Computed values

Within transition-state theory on rev-vdW-DF2//r2SCAN+rVV10, the ligand transfer F* + AlH(CH3)2 → H* + AlF(CH3)2, which hands H to a top Hf atom (originally bonded to 6 F) on HfF₄(100) facet (in-plane supercell area: 1.52 nm2) (remark: r2SCAN+rVV10 missed its lab check on barriers; a higher saddle may lie on the way; a lower path may exist; the products lie above the transition state) is found to have a log10 k (k in s⁻¹) at 150 °C, starting from the adsorbed state of 6.2, a log10 k (k in s⁻¹) at 250 °C, starting from the adsorbed state of 7.4 and a log10 k (k in s⁻¹) at 350 °C, starting from the adsorbed state of 8.2.